compound & system & theory & remark & ionisation energy [eV] \\
\hline
SnSiCS & sheet & PBEsol & doubtful & 4.43 \\
PtSe2 & nanosheet & PBE+D3(BJ) & - & 5.65 \\
Sb2SSeTe & nanosheet & PBE+D3(BJ) & doubtful & 5.83 \\
InS & nanosheet, bilayer, parallel stacking, S over S & r²SCAN+D3(BJ) & - & 6.47 \\
SnZnTe2 & nanosheet & PBEsol+D3 & doubtful & 5.74 \\
InGaSeTe & nanosheet, untwisted bilayer, Se facing a hollow of the other layer & r²SCAN+D3(BJ) & doubtful & 5.06 \\
MnBi2Te4 & sheet, two layers, parallel, Te over Bi & LDA & - & 4.76 \\
Tl2O & nanosheet, 180°-twisted bilayer, Tl-on-Tl stacking & HSE06@PBE & - & 5.10 \\
Sb2Se2Te & nanosheet & PBE+D3 & doubtful & 4.74 \\
HfS2 & nanosheet & LDA & - & 6.40 \\
SnS2 & sheet, two layers, turned 180°, S over Sn & PBE & - & 6.74 \\
InGaS2 & nanosheet, 180°-twisted bilayer, S-on-S stacking & PBE+D3(BJ) & doubtful & 5.89 \\